DFT results

Q: What does r2SCAN meta-GGA give for Ta2TiC3 in #139?
A: The volume per atom is 11 A^3/atom.

Task: estimate the HSE06 hybrid DFT result for Rb2CaMgSb2 in #115.
Answer: calculated lowest direct bandgap 1.823 eV

Q: What does r²SCAN+D3(BJ) give for NaRbK2OI2 in #107?
A: The volume per atom is 33 A^3/atom.

Task: estimate the SOGGA11 result for W2GaP in #99 (at the lattice parameters of W2SiP).
Answer: DOS near E_F (about ±0.2 eV) 0.290 states/eV per atom and avg. Fermi velocity v_F 3.554 10⁵ m/s

Task: estimate the DFT (PBEsol) result for Cd6SeS3Te2 in #5.
Answer: lowest Γ-point phonon frequency excluding acoustic modes (imaginary reported as negative) 35.41 cm^-1

Q: What does r2SCAN meta-GGA give for TiPdGe in #189 (+3.6% (0001) biaxial strain, out-of-plane dimension fixed)?
A: The lowest Γ-point phonon frequency excluding acoustic modes (imaginary reported as negative) is 65.49 cm^-1.

Q: What does r²SCAN+SOC give for AgInSn2 in #123 (applied [100]–[001] shear of +6.75%)?
A: The DOS near E_F (about ±0.2 eV) is 0.379 states/eV per atom, the avg. Fermi velocity v_F is 9.532 10⁵ m/s and the shear component of the stress tensor is 0.516 GPa.

Q: What does optB88-vdW give for VGe2 in #180?
A: The DOS near E_F (about ±0.4 eV) is 0.533 states/eV per atom.

Q: What does r2SCAN meta-GGA give for Sn7Si in R3m?
A: The density ρ is 5.357 g/cm3, the average nearest-neighbor distance is 2.749 Å, the a-axis length is 4.547 Å, the unit cell dimension c is 44.61 Å and the average nearest-neighbor distance at the 4-coordinate Sn site is 2.799 Å.

Q: What does PET-OMat-S (machine-learned potential) give for V5Mo3 in #25?
A: The shear modulus (VRH average) is 43.26 GPa, the polycrystalline Young's modulus (Hill) is 121.1 GPa, the Poisson's ratio (Voigt–Reuss–Hill average) is 0.400, the longitudinal sound speed in the polycrystalline material is 5.728 km s⁻¹, the S-wave velocity of the polycrystalline material is 2.342 km s⁻¹ and the Debye temperature Θ_D from the average sound velocity is 325.3 K.

Q: What does SOGGA give for RuPd2NiGe2 in #115 ([001] axis strained uniaxially by +1%)?
A: The volume per atom is 14 A^3/atom.

Q: What does DFT (PBEsol) give for GaBP2 in #115 (biaxially strained by +1.2% in the (110) plane)?
A: The a-axis length is 3.477 Å, the unit cell dimension c is 5.193 Å, the density ρ is 3.769 g/cm3, the average nearest-neighbor distance is 2.113 Å, the smallest first-neighbour distance of phosphorus is 2.050 Å and the d_max from P to its first coordination shell is 2.303 Å.

Q: What does WC give for NaCu2PSe4 in #121?
A: The volume per atom is 22 A^3/atom.

Q: What does TM give for Al4PN3 in #221?
A: The reciprocal of the direction-averaged inverse hole effective mass is 0.424 m₀.

Q: What does HISS give for Mn4Pd3Pt in #123 (remark: not the ground state)?
A: The calculated VBM–CBM gap is 0.0 eV.

Q: What does r2SCAN meta-GGA give for BeCd2Zn2Te5 in #44 (remark: without LO-TO splitting)?
A: The highest Γ-point phonon frequency is 435 cm^-1.

Task: estimate the r²SCAN-L result for Ir2ZnGa in #123 (at the lattice parameters of Ir2ZnAl).
Answer: DOS near E_F (about ±0.2 eV) 0.213 states/eV per atom and avg. Fermi velocity v_F 10.09 10⁵ m/s

Task: estimate the HSE06 hybrid DFT result for Li2AgBiS4 in #121.
Answer: calculated lowest direct bandgap 1.447 eV and reciprocal of the direction-averaged inverse hole effective mass 0.707 m₀

Q: What does SevenNet-l3i5 (machine-learned potential) give for NbCr2C2 in R-3m?
A: The volume per atom is 11 A^3/atom.

Task: estimate the PET-MAD-S 1.6 (machine-learned potential) result for Sc3Y2GaN6 in #156.
Answer: shear modulus (VRH average) 60.23 GPa, polycrystalline Young's modulus (Hill) 158.0 GPa, elastic modulus C11 184.5 GPa, elastic modulus C12 136.8 GPa, elastic modulus C13 80.74 GPa and elastic modulus C33 297.7 GPa

Task: estimate the PET-OMAD-S (machine-learned potential) result for MgHgO2 in Pmmn.
Answer: volume per atom 12 A^3/atom

Task: estimate the SCAN0 result for rocksalt CdS (biaxially strained by +1% in the (001) plane).
Answer: calculated lowest direct bandgap 3.625 eV
Experiment gives unstrained CdS (wurtzite, P63mc) a band gap of 2.42 eV (at Γ).

Task: estimate the r2SCAN meta-GGA result for Li2GeSe3 in #44.
Answer: volume per atom 24 A^3/atom

Q: What does PET-MAD-S 1.6+D3(BJ) (machine-learned potential) give for Al4S4TeSe in Cm?
A: The bulk modulus B is 33 GPa.